Computed values

SF7B in P3 | HSE | calculated minimum direct band gap 7.90 eV
ThBi2O4F2 in Cmcm | HSE | net magnetization 0.00 μ_B/atom
Re2PdO8 in C222_1 | vdW-DF3-opt2 | net magnetization 0.00 μ_B/atom
AlRhFeTi in P4_2/mmc | r²SCAN | crystal density 7.45 g/cc | energy above the convex hull of competing phases 43 meV/atom | E_coh 5.31 eV atom⁻¹
Ga2CaN2 in Pnnm, (031) facet | r²SCAN | surface formation energy 1.33 J/m2
TlSmW2O8 in C2/c, (20-1) surface | r2SCAN+rVV10 | surface formation energy 0.91 J/m2
LiTl2GaF6 in Fm-3m, (111) surface | r²SCAN | ionization potential (IP) 6.23 eV
Al3ZnGeN5 in P1 | HISS | calculated HISS band gap 5.39 eV | offset of the lowest direct gap above the band gap calculated with HISS 0.00 eV
NaAsP2S6 in P1, (001) facet | r²SCAN | surface formation energy 0.02 J/m2
Be4CuNi3 in Im-3m | r²SCAN | lowest principal value of ρ_e-ph at room temperature from the r2SCAN functional 8.45 μΩ cm | resistivity ratio of the least conductive to the most conductive direction at the r2SCAN level 1.00 | electrical resistivity due to phonon scattering at 77 K, calculated with Ziman's formula and the r2SCAN functional 0.87 μΩ cm | relative temperature coefficient of the electron-phonon resistivity, d(ln ρ)/dT, at room temperature 0.419 % per K | r2SCAN Drude scattering time τ at room temperature 17.4 fs | ħω_p (r²SCAN) 5.77 eV
CsNdSb4O12 in P-31m | r²SCAN (remark: 4f moments left out) | net magnetization 0.00 μ_B/atom
C10H17 in P-1, (2-11) facet | r2SCAN+rVV10 | surface formation energy 0.11 J/m2
HfRb2O3 in P2_1, (10-2) facet | r²SCAN | surface formation energy 0.55 J/m2
Ba2InUS6 in P21/c | r²SCAN (remark: without LO-TO splitting) | highest optical phonon frequency at Γ 381 cm-1
BeCaBCN in P4/mbm, temperature: 300 | Boltzmann equation in PET-MAD, on a structure that the potential relaxed and DFT didn't | fraction of the scattering of heat-carrying phonons arising from four-phonon (4ph) processes at room temperature in a Boltzmann transport calculation with a machine learning interatomic potential (MLIP) 8.6 % | phonon mean free path at 50% cumulative lattice thermal conductivity at room temperature (BTE, machine-learning potential) 13.9 nm | lattice thermal conductivity along the a axis at room temperature from the Boltzmann transport equation with a machine learning interatomic potential 22.90 W/mK | lattice contribution to the thermal conductivity along b at room temperature (Boltzmann transport, ML interatomic potential) 22.90 W/mK | lattice thermal conductivity along the c axis at room temperature (BTE, MLIP) 5.59 W/mK
RuSr4Si in P4/nmm, wavelength: 633, thickness: 10 | PBEsol, from the optical spectrum | Drude plasma energy ħω_p 1.91 eV
Ir5Ag3S9 in P-31m | r2SCAN, on the structure from HSE06 | ion-clamped dielectric constant from the r2SCAN meta-GGA 12.97
HgAg4P12 in P2_1/c | r²SCAN | net magnetization 0.00 μ_B/atom
cubic pyrochlore Ta2Pb2O7, (331) facet | r²SCAN | surface formation energy 0.99 J/m2
Li2ZrWN4 in Pc | r2SCAN, for one domain at 0 K | magnitude of the longitudinal piezoelectric coefficient d_33 along c 26.4 pC/N
Mg6NiO8 in Fm-3m | derived from AMSET without the carriers' screening of phonons (r2SCAN's bands fitted to HSE06's, with spin-orbit coupling), and from the phonons' Boltzmann equation (r2SCAN+U) | ZT_max (n-type, T = 600 K, κ_ph scaled from 300 K) 0.020
TaK3O4 in P2/c, gap: G0W0 | the Bethe-Salpeter equation (on r2SCAN's bands) | Bethe-Salpeter binding energy E_b of the first singlet exciton 1.382 eV | first bright exciton energy above S_1 116 meV | splitting between the lowest singlet and the first non-dark singlet 57 meV | total oscillator strength f_tot of the first bright exciton 0.17 per nm³ | oscillator strength of the first bright exciton along its strongest polarization direction 0.5 per nm³ | energy of the lowest singlet exciton relative to the lowest triplet 375.9 meV
Ti2BiGdO7 in P2_1 | r2SCAN+U | enthalpy of formation -3.03 eV atom⁻¹
BeMnB3 in P2/m | r²SCAN | K_0 236 GPa
AlLaO3 in Imma | r²SCAN | calculated minimum direct band gap 4.30 eV [experimental value: AlLaO3 (perovskite, R-3c): band gap = 5.6 eV]
Zn2Pt2Ir2WTi in P-4m2, (113) facet | r²SCAN | WF 4.56 eV
Nb3Al5Ga6MgO24 in Cm, (20-1) facet | r²SCAN (remark: may be polar) | surface formation energy 1.29 J/m2
SnBeP2 in Pna2_1 | r²SCAN | enthalpy of formation -0.29 eV atom⁻¹
PbS2 in C2/c, (111) facet | r2SCAN+rVV10 | surface formation energy 0.37 J/m2
NiCsO2 in C2/m | r2SCAN+U (remark: the magnetic order is undecided) | largest site-resolved magnetic moment 0.82 μ_B | μ_0M_s 0.13 T | energy by which FM order is favored over the best competing order 0.0 meV per magnetic atom
Sn2Ti5Cu7Na14O28 in P-1 | r2SCAN+U (remark: without LO-TO splitting) | highest optical phonon frequency at Γ 660 cm-1
half-Heusler BiNiZr | the Boltzmann equation for a metal (on r2SCAN's electron-phonon coupling, with PBEsol's spin-orbit correction) | electron mean free path λ at room temperature (r2SCAN, with any SOC correction) 2.5 nm | phonon-limited electrical resistivity at room temperature 57.36 μΩ cm | ρ(300 K) for 8 nm × 8 nm wire (r2SCAN, SOC-corrected where applicable) 67.4 μΩ cm | electron transport relaxation time τ_tr at room temperature (Drude model, r2SCAN, incl. any SOC correction) 5.1 fs | ratio of worst-direction to best-direction resistivity in r2SCAN, after any SOC correction 1.00 | minimum over directions of the phonon-limited resistivity ρ at room temperature (r2SCAN, with SOC correction if any) 57.36 μΩ cm